DFT results

An O atom (bonded to 1 In, 1 Ga and 1 Zn; 3.40 Å from the defect) at interstitial H (charge -1; as H on metal; nearest metals Zn at 1.6 Å, In at 2.0 Å, In at 2.4 Å, Zn at 2.8 Å and Ga at 3.7 Å) in amorphous In-Ga-Zn oxide (In:Ga:Zn = 2:1:1) was studied in r2SCAN meta-GGA (remark: such values missed their lab check; a learned potential made the glass; usually not the lowest form at this charge; includes a lasting rearrangement of the glass), where its quadrupole coupling C_Q of ¹⁷O equals 6.19 MHz and its field-gradient asymmetry η equals 0.34.
Cu on Ti's site in RuTi [Pm-3m] (rich limits set by the pure elements or spontaneous vacancies, ignoring other compounds) was studied in RPBE on r²SCAN geometries (remark: not checked against measurements; may not be converged with the cell's size), where its solution energy (Ru-rich, Cu from bulk Cu) equals 0.24 eV and its solution energy (Ti-rich, Cu from bulk Cu) equals 1.72 eV.